- orthorhombic F5KTi (space group Immm): DFT (PBEsol) modulus of rigidity (Hill average) 12.03 GPa, Hill Young's modulus EH 32.14 GPa, ν (Hill average) 0.336, polycrystalline longitudinal sound velocity 4.502 km/s, polycrystalline transverse sound velocity 2.239 km/s
- orthorhombic GaSe2Y3 (space group Immm), biaxially strained by +2% in the (001) plane: PET-OMAD-S (machine-learned potential) (remark: without LO-TO splitting) top zone-centre optical mode 200 cm-1